formula; symmetry; system; method; remark; result
Na3DyCl6; No. 14; Vac_Cl center, 4e site (0.25, 0.69, 0.42); r2SCAN+rVV10 with HSE06 band edges; -; "E_ZPL (hole capture, initial charge 0) 5.19 eV; relaxation energy for hole capture in charge state 0 1.41 eV; average phonon energy for hole capture in charge state 0 21 meV; lower bound on the Huang–Rhys factor S for hole capture in charge state 0 67.4; classical barrier ΔE_b for non-radiative hole capture in the 0 charge state 2.55 eV; vertical emission energy for radiative hole capture by the 0 state 3.79 eV"
BaLa2PtO5; No. 127; Pt_La center; r2SCAN with HSE06 band edges; -; "unpaired-spin count for q = +1 0.00; unpaired-spin count for q = 0 1; unpaired-spin count for q = -1 0.00; unpaired-spin count for q = -2 1; unpaired-spin count for q = -3 0.00"
CrNbF6; No. 139; -; r2SCAN+U; -; "energy above hull (E_hull) 41 meV/atom; D_calc 3.12 g/cm3"
Nb3Si2; No. 127; neutral Vac_Nb center, lattice site 2a (0 0 0), μ_Nb at the Nb-rich limit; r2SCAN meta-GGA; -; "formation energy without structural relaxation 2.61 eV; net magnetic moment change Δμ 0.0 μB"
BaGa2Si2O8; C2/c; (11-1) surface, ending in GaSi over 2 O, from the bulk band edges; r2SCAN meta-GGA; -; ionization potential (IP) 7.21 eV
ZnBeSe2(110) slab; No. 33; outermost layer BeSe, subsurface BeSe, from the bulk band edges; HSE06 hybrid DFT; -; ionization potential (IP) 6.42 eV
NiAs-type CuSn(10-11) slab; -; outermost layer Sn, subsurface Cu and, on the other side, outermost layer Cu, subsurface Sn; r2SCAN meta-GGA; -; "mean surface energy γ 0.99 J/m^2; mean tensile surface stress averaged over in-plane directions 0.4 N/m"
Sc6Pd5Ge(100) slab; No. 71; outermost layer Sc6Pd5Ge, subsurface Sc6Pd5Ge; r2SCAN meta-GGA; -; "change in distance of the outermost Sc atoms from the slab midplane on relaxation 0.01 Å; change in distance of the outermost Pd atoms from the slab midplane on relaxation -0.27 Å; change in distance of the outermost Ge atoms from the slab midplane on relaxation 0.22 Å"
MgV6O15; Cm; -; r2SCAN meta-GGA; -; magnetic moment 0.09 μB/atom
wurtzite AlN; No. 186; C_N-Mg_Al pair; r2SCAN meta-GGA; "C_N–Mg_Al(+4) can rearrange into a lower defect; C_N–Mg_Al(+4) may not be converged"; (4+/0) level relative to the valence band maximum 0.14 eV
Pb3ZrTi2O9(100) slab; No. 25; outermost layer Pb3O3, subsurface ZrTi2O6, from the bulk band edges; HSE06 hybrid DFT; -; ionization potential (IP) 5.28 eV
Ba2TiO4; P21/c; Sm on Ba's site, site 4e at 0.03 -0.0 0.3; r2SCAN with HSE06 band edges; -; "E_ZPL (hole capture, initial charge 0) 4.57 eV; relaxation energy for hole capture in charge state 0 1.32 eV; average phonon energy for hole capture in charge state 0 58 meV; lower bound on the Huang–Rhys factor S for hole capture in charge state 0 22.9; classical barrier ΔE_b for non-radiative hole capture in the 0 charge state 2.01 eV; vertical emission energy for radiative hole capture by the 0 state 3.26 eV"
Si-I; -; B_Si-Vac_Si pair; HSE06 hybrid DFT; the host may rearrange around v_Si(-2); E_b (E_F at the CBM, isolated defects minus complex) -0.48 eV
CuGa3As2Se2; No. 115; Mg_Cu center, in the growth environment that most promotes this defect; r2SCAN with HSE06 band edges; -; "defect formation energy of the +1 charge state for E_F at the valence band edge -0.21 eV; defect formation energy of the 0 charge state for E_F at the valence band edge 0.76 eV"
Na2Te2O5(001) slab; No. 15; outermost layer O, subsurface Te, Na, 2 O, O, Te, Na, 2 O, Na, Te, O, 2 O, Na, Te, O and TeO; r2SCAN meta-GGA; -; average surface stress (f_xx + f_yy)/2 (positive in tension) 0.3 N/m
Nb3SBr3Cl4; No. 156; -; r2SCAN+rVV10; -; "E_exf 17.7 meV Å⁻²; energy cost per atom of exfoliating a layer 67 meV/atom; work function difference ΔΦ between the two faces of the monolayer 1.10 eV; layer height h from lowest to highest nucleus 3.46 Å; layer strain upon isolation from the bulk 0.0 %"